Simulation summary

orthorhombic K (potassium metal) (space group Cmcm) was studied in r2SCAN, where its interband contribution to ε2 at 3 eV equals 0.05 and its interband contribution to ε2 at 5 eV equals 0.04.

monoclinic PtV2S6 (space group C2/m) was studied in r²SCAN+rVV10, where its interband contribution to ε2 at 0.5 eV equals 19, its interband contribution to ε2 at 0.75 eV equals 14, its interband contribution to ε2 at 1 eV equals 7.1, its interband contribution to ε2 at 1.25 eV equals 8.8, its interband contribution to ε2 at 1.5 eV equals 9.3 and its interband contribution to ε2 at 2 eV equals 9.7.

Within r2SCAN, tetragonal RhCu8 (space group I4/mmm) is found to have an interband contribution to ε2 at 0.5 eV of 50, an interband contribution to ε2 at 0.75 eV of 28, an interband contribution to ε2 at 1 eV of 41, an interband contribution to ε2 at 1.25 eV of 37, an interband contribution to ε2 at 1.5 eV of 27 and an interband contribution to ε2 at 2 eV of 16.

Within r2SCAN, orthorhombic Sr3Ga2SnSi (space group Imm2) is found to have an interband contribution to ε2 at 3 eV of 13 and an interband contribution to ε2 at 5 eV of 6.5.

rhombohedral Zr2BCl2 (space group R-3m) was studied in r²SCAN+rVV10, where its interband contribution to ε2 at 3 eV equals 4.5 and its interband contribution to ε2 at 5 eV equals 7.6.

orthorhombic Pd8In2Al (space group Immm) was studied in r2SCAN, where its interband contribution to ε2 at 0.5 eV equals 79, its interband contribution to ε2 at 0.75 eV equals 43, its interband contribution to ε2 at 1 eV equals 32, its interband contribution to ε2 at 1.25 eV equals 28, its interband contribution to ε2 at 1.5 eV equals 25 and its interband contribution to ε2 at 2 eV equals 15.

Within r2SCAN, hexagonal Ta3C2P (space group P63/mmc) is found to have an interband contribution to ε2 at 0.5 eV of 90, an interband contribution to ε2 at 0.75 eV of 62, an interband contribution to ε2 at 1 eV of 49, an interband contribution to ε2 at 1.25 eV of 41, an interband contribution to ε2 at 1.5 eV of 41 and an interband contribution to ε2 at 2 eV of 30.

rhombohedral Ni2ZnGa4 (space group R-3m) was studied in r2SCAN, where its interband contribution to ε2 at 0.5 eV equals 102, its interband contribution to ε2 at 0.75 eV equals 59, its interband contribution to ε2 at 1 eV equals 37, its interband contribution to ε2 at 1.25 eV equals 21, its interband contribution to ε2 at 1.5 eV equals 15 and its interband contribution to ε2 at 2 eV equals 16.

Within r2SCAN, tetragonal Ti5Ta2Co2Zn (space group P4/mbm) is found to have an interband contribution to ε2 at 3 eV of 20 and an interband contribution to ε2 at 5 eV of 8.6.

Within r²SCAN+rVV10, tetragonal La5Sn2N2 (space group P4/mmm) is found to have an interband contribution to ε2 at 0.5 eV of 14, an interband contribution to ε2 at 0.75 eV of 11, an interband contribution to ε2 at 1 eV of 9.3, an interband contribution to ε2 at 1.25 eV of 8.0, an interband contribution to ε2 at 1.5 eV of 11 and an interband contribution to ε2 at 2 eV of 14.

tetragonal ScAg3Au12 (space group P4/mmm) was studied in r2SCAN, where its interband contribution to ε2 at 0.5 eV equals 142, its interband contribution to ε2 at 0.75 eV equals 49, its interband contribution to ε2 at 1 eV equals 36, its interband contribution to ε2 at 1.25 eV equals 24, its interband contribution to ε2 at 1.5 eV equals 17 and its interband contribution to ε2 at 2 eV equals 4.8.

Within r2SCAN, tetragonal Y2FeCoSi2 (space group P-4m2) is found to have an interband contribution to ε2 at 3 eV of 8.7 and an interband contribution to ε2 at 5 eV of 8.7.

Within r2SCAN, monoclinic WCoB (space group P21/m) is found to have an interband contribution to ε2 at 0.5 eV of 55, an interband contribution to ε2 at 0.75 eV of 41, an interband contribution to ε2 at 1 eV of 38, an interband contribution to ε2 at 1.25 eV of 35, an interband contribution to ε2 at 1.5 eV of 39 and an interband contribution to ε2 at 2 eV of 33.

V2Pd2C (space group R-3m) was studied in r2SCAN, where its interband contribution to ε2 at 3 eV equals 16 and its interband contribution to ε2 at 5 eV equals 9.6.

Within r2SCAN, rhombohedral Ca3Ni6PtB2 (space group R-3m) is found to have an interband contribution to ε2 at 0.5 eV of 74, an interband contribution to ε2 at 0.75 eV of 73, an interband contribution to ε2 at 1 eV of 44, an interband contribution to ε2 at 1.25 eV of 35, an interband contribution to ε2 at 1.5 eV of 26 and an interband contribution to ε2 at 2 eV of 15.

Within r2SCAN, cubic ScCoCuIn (space group F-43m) is found to have an interband contribution to ε2 at 0.5 eV of 42, an interband contribution to ε2 at 0.75 eV of 53, an interband contribution to ε2 at 1 eV of 41, an interband contribution to ε2 at 1.25 eV of 25, an interband contribution to ε2 at 1.5 eV of 17 and an interband contribution to ε2 at 2 eV of 13.

Within r2SCAN, tetragonal LaNiIrGa2 (space group I-4m2) is found to have an interband contribution to ε2 at 3 eV of 9.9 and an interband contribution to ε2 at 5 eV of 7.1.

Within r2SCAN, rhombohedral LaMg3Ag4 (space group R-3m) is found to have an interband contribution to ε2 at 0.5 eV of 69, an interband contribution to ε2 at 0.75 eV of 75, an interband contribution to ε2 at 1 eV of 43, an interband contribution to ε2 at 1.25 eV of 23, an interband contribution to ε2 at 1.5 eV of 18 and an interband contribution to ε2 at 2 eV of 13.

Within r2SCAN, orthorhombic Cu2Ag3Au3 (space group Immm) is found to have an interband contribution to ε2 at 0.5 eV of 64, an interband contribution to ε2 at 0.75 eV of 30, an interband contribution to ε2 at 1 eV of 12, an interband contribution to ε2 at 1.25 eV of 5.6, an interband contribution to ε2 at 1.5 eV of 3.1 and an interband contribution to ε2 at 2 eV of 3.2.

Within r2SCAN, tetragonal SrYAu (space group P4/nmm) is found to have an interband contribution to ε2 at 0.5 eV of 34, an interband contribution to ε2 at 0.75 eV of 20, an interband contribution to ε2 at 1 eV of 15, an interband contribution to ε2 at 1.25 eV of 15, an interband contribution to ε2 at 1.5 eV of 17 and an interband contribution to ε2 at 2 eV of 14.

Within r2SCAN, Y2Ni3IrSi4 (space group P-4m2) is found to have an interband contribution to ε2 at 0.5 eV of 32, an interband contribution to ε2 at 0.75 eV of 27, an interband contribution to ε2 at 1 eV of 26, an interband contribution to ε2 at 1.25 eV of 22, an interband contribution to ε2 at 1.5 eV of 19 and an interband contribution to ε2 at 2 eV of 15.

Within r2SCAN, rhombohedral Sr2LaRh9 (space group R-3m) is found to have an interband contribution to ε2 at 0.5 eV of 131, an interband contribution to ε2 at 0.75 eV of 64, an interband contribution to ε2 at 1 eV of 52, an interband contribution to ε2 at 1.25 eV of 41, an interband contribution to ε2 at 1.5 eV of 35 and an interband contribution to ε2 at 2 eV of 27.

orthorhombic Ba3Ag9Au2 (space group Immm) was studied in r2SCAN, where its interband contribution to ε2 at 0.5 eV equals 51, its interband contribution to ε2 at 0.75 eV equals 48, its interband contribution to ε2 at 1 eV equals 31, its interband contribution to ε2 at 1.25 eV equals 22, its interband contribution to ε2 at 1.5 eV equals 19 and its interband contribution to ε2 at 2 eV equals 12.

tetragonal Sr2IrZn3Ga4 (space group P-4m2) was studied in r2SCAN, where its interband contribution to ε2 at 0.5 eV equals 71, its interband contribution to ε2 at 0.75 eV equals 44, its interband contribution to ε2 at 1 eV equals 38, its interband contribution to ε2 at 1.25 eV equals 25, its interband contribution to ε2 at 1.5 eV equals 30 and its interband contribution to ε2 at 2 eV equals 12.